Crystal & Functional & Remark & Result \\
\hline
the gas-phase reaction SiH2I2 + H2O → SiHI2(OH) + H2 & ωB97M(2)//PBE0-D3(BJ) & - & ΔH(298 K) of reaction -88.4 kJ/mol \\
gas-phase silyl group transfer between SiH2Cl2 and SiH4 producing SiH3SiH2Cl and HCl & PW6B95-D3(BJ)//ωB97X-D3(BJ) & not checked against measurements & molar reaction enthalpy Δ_rH at T = 298 K 95.4 kJ/mol \\